1. Zr2CBi (P6_3/mmc), without spin polarization: r²SCAN density 8.89 g/cm³, cohesive energy 6.07 eV/atom, density of states at the Fermi energy 0.454 per eV per atom
2. Ba2Cr3As2O2 (I4/mmm): HSE06 theoretical electronic band gap 0.00 eV
3. KInSb4 (Pnma): HSE06 theoretical electronic band gap 0.71 eV
4. La6Ge3N2 (I4/mmm): r²SCAN total magnetic moment per atom 0.00 μB per atom